formula; system; theory; remark; result
initially bare anatase TiO2(101), after replacing 3.4 O per nm² by S; 1.16 nm² cell; r2SCAN+rVV10; -; no. of broken back bonds (whole cell) 0.0
m-hafnium dioxide; interstitial C, charge +4, C1 symmetry, local vibrational mode: the highest of 4; HSE06 at r2SCAN's lattice; "its lab check passed, but had no case like this; the structure may be metastable in r2SCAN"; harmonic wavenumber ν̃ 1158 cm⁻¹
Mo-for-Al substitution at the Σ5 (310)[001] symmetric tilt grain boundary in RhAl of CsCl type; 1 solute atom per 0.84 nm²; PBEsol; not checked against measurements; impurity segregation energy at the most favourable site with respect to a substitutional lattice site in bulk RhAl (negative = exothermic) -1.40 eV
α-quartz silicon dioxide; Si monovacancy next to F on the O site, q = -1; r²SCAN; "such values missed their lab check; the frozen core may make Si's shifts 10 to 20% too large"; "initial-state Si 2p BE shift vs. pristine bulk (one atom, 2.7 Å from defect center) -1.63 eV; initial-state Si 2p BE shift vs. pristine bulk (one atom, 2.8 Å from defect center) -0.50 eV; initial-state Si 2p core-level binding-energy shift relative to the perfect crystal (single atom 3.6 Å from the defect center, lower value of the 2 inequivalent sites at that distance) -1.07 eV; initial-state ΔE_B(Si 2p) w.r.t. perfect crystal (one atom at r = 3.6 Å from defect center, higher-valued of 2 site types at this r) -0.13 eV; initial-state Si 2p BE shift vs. pristine bulk (one atom, 3.7 Å from defect center) -1.07 eV"
rutile stannic oxide; N on the O site, charge +3, spin 1, about C1 symmetry, nucleus: Sn with 4 O at 1.92 to 2.07 Å and 1 N at 2.22 Å, 2.22 Å from the atom with the most spin; r2SCAN on HSE06 geometries; "this charge is never the stable one; the isotropic part lacks core polarization"; "isotropic ¹¹⁹Sn hyperfine coupling constant A_iso -107 MHz; ¹¹⁹Sn dipolar hyperfine coupling T (A∥ = a_iso + 2T) -19.3 MHz"
rutile TiO2 with 1 Be for Ti and 1 O vacancy in 16 formula units; lowest arrangement found, stress-free, space group P1, the ideal rutile cell's axes a ≤ b, single domain at 0 K and fixed strain; LDA; "the same calculation in r2SCAN+rVV10 missed its lab check; the rutile cell is partly reconstructed; the rutile cell can't hold a distortion that may lower it; the cell is polar, so this may be a frozen ferroelectric's response; undoped rutile TiO2 comes out much too soft"; "static relative permittivity ε_r (lowest principal value) 65.7; second-largest principal static dielectric constant 92.6; maximum static dielectric eigenvalue ε_max 170"
gas-phase reaction [La(SiMe3)3]2 → 2 La(SiMe3)3; -; a collision-limit estimate on ωB97M(2)//PBE0-D3(BJ); not checked against measurements; "upper bound on log10(k∞/s⁻¹) at 200 °C -14.5; upper bound on log10(k∞/s⁻¹) at 300 °C -7.9; upper bound on log10(k∞/s⁻¹) at 400 °C -3.4"
wurtzite GaN with Li on 12.5% of the cation sites and Ta on 12.5% of the cation sites; stress-free, one quasi-random Ga36Li6Ta6N48 cell; r2SCAN+rVV10; this method missed its lab check; "optical dielectric constant normal to the c-axis 5.98; ion-clamped dielectric constant parallel to c 6.38"